NiAuIn intermetallic (Imma) by MACE-MPA-0 (machine-learned potential) → E_f -0.14 eV/atom
Ca4Nb2O9 (P63/m) by GGA-PBEsol → E_f -3.04 eV/atom
magnesium osmium oxide (MgOsO₄) (Pnc2) by GGA-PBEsol → E_f -1.62 eV/atom
RePt₈ intermetallic (I4/mmm) by HSE → E_f -0.07 eV/atom
LaYOs₂Ge₂Si₄ (Amm2) by SevenNet-l3i5 (machine-learned potential) → E_f -0.57 eV/atom
PbB₂SnO₆ (R-3) by r²SCAN → E_f -2.15 eV/atom
Ti6Al2N (Fm-3m) by GGA-PBEsol → E_f -0.69 eV/atom
Al2In3P4Sb (R3m) by SevenNet-l3i5 (machine-learned potential) → E_f -0.29 eV/atom